Calculated properties

With harmonic transition-state theory on optB88-vdW//rev-vdW-DF2, we obtain for the surface reaction Mo(C₂H₄)Cl₃_ads → MoCl₃_ads + C₂H₄_ads over Mo(110) (remark: the same calculation in rev-vdW-DF2 missed its lab check on barriers; further bonds break past the saddle) a 200 °C forward rate constant, log10(k/s⁻¹) of 7.1, a 300 °C forward rate constant, log10(k/s⁻¹) of 8.2, a 400 °C forward rate constant, log10(k/s⁻¹) of 8.9 and a log10(k_rev/s⁻¹) at 300 °C, per site at unit coverages of 12.2.
With harmonic transition-state theory on optB88-vdW//rev-vdW-DF2, we obtain for the surface reaction C₆H₆(ads) + O(ads) → cyclo[CCHCHCHCHCH](ads) + OH(ads) on Ru(0001) (remark: the same calculation in rev-vdW-DF2 missed its lab check on barriers) a lg(k_f/s⁻¹) at 200 °C, site-normalised, unit coverages of -5.8, a lg(k_f/s⁻¹) at 300 °C, site-normalised, unit coverages of -2.5, a lg(k_f/s⁻¹) at 400 °C, site-normalised, unit coverages of -0.2 and a log10(k_rev/s⁻¹) at 300 °C, per site at unit coverages of 6.3.
With harmonic transition-state theory on r2SCAN+rVV10//rev-vdW-DF2, we obtain for *CH₂CH(CH₂)O + *O → *CH₂CH(CH)O + *OH on Rh(211) (remark: the same calculation in rev-vdW-DF2 missed its lab check on barriers; the slab's lower magnetic state isn't used) a lg(k_f/s⁻¹) at 200 °C, site-normalised, unit coverages of 1.0, a lg(k_f/s⁻¹) at 300 °C, site-normalised, unit coverages of 3.1, a lg(k_f/s⁻¹) at 400 °C, site-normalised, unit coverages of 4.6 and a log10(k_rev/s⁻¹) at 300 °C, per site at unit coverages of -2.9.
With harmonic transition-state theory on rev-vdW-DF2, we obtain for IrHCl₂(ads) → IrCl₂(ads) + H(ads) on the Ir(111) surface (remark: this method missed its lab check on barriers) a 200 °C forward rate constant, log10(k/s⁻¹) of 9.3, a 300 °C forward rate constant, log10(k/s⁻¹) of 10.0 and a 400 °C forward rate constant, log10(k/s⁻¹) of 10.5.